HSE06 hybrid DFT predicts that LaZrPd$_6$ (P4/mmm) (+0.75% axial strain in the [100] direction) has a calculated band-gap energy of 0.00 eV.
HSE06+D3(BJ) predicts that BiSb$_3$S$_3$ (R$\bar{3}$m) (-2% (0001) biaxial strain) has a DOS within ~0.4 eV of E$_F$ of 0.070 states/eV per atom.
MACE-MPA-0 (machine-learned potential) gives TlLaIn$_2$Cl$_6$ (R3) a frequency of the lowest Γ-point optical mode (negative values denote imaginary frequencies) of 18.41 cm⁻¹.
BEEF-vdW gives KRhBr$_6$ (R$\bar{3}$) (remark: doubtful: a missing or small moment may come from starting with too little spin, or none) a DOS within ~0.2 eV of E$_F$ of 1.311 states/eV per atom.
PET-OMat-S (machine-learned potential) predicts that Co$_2$AsO$_6$ (P$\bar{3}$1m) has an elastic tensor component C$_{44}$ of 132.8 GPa, a Poisson's ratio from the Hill-averaged bulk and shear moduli of 0.269, a longitudinal wave speed c$_L$ in a polycrystal of 7.713 km s⁻¹, a speed of sound (shear waves, polycrystal) of 4.335 km s⁻¹ and a θ$_D$ from elastic constants of 693.5 K.
PET-OMat-S (machine-learned potential) predicts that Ir5Pt3Ni2 (Cm) (Cm order with 52% unlike pairs) has a volume of 14.2 Å³/atom.
rVV10 predicts that Co$_2$Ga$_2$Se$_5$ (P$\bar{3}$m1) (at a pressure of 1.5 GPa) has a degree of spin polarisation around E$_F$ of 92.04 % and a highest spin moment of any atom of 1.006 Bohr magnetons.
DFT (PBEsol) gives SrPd$_2$Si$_2$ (P4/nmm) (shear strain of +3.38% between the [001] and [110] directions) a calculated band-gap energy of 0.00 eV.